Computed values

PBEsol run on B2 TiFe, partner: Cu(001) finished: PBEsol-calculated adhesion work with the copper (001) surface = 3.52 J/m^2, PBEsol-calculated adhesion-to-cohesion ratio for contact with copper (001) = 0.96, specific interfacial energy with the (001) face of copper using the PBEsol functional = 1.42 J/m^2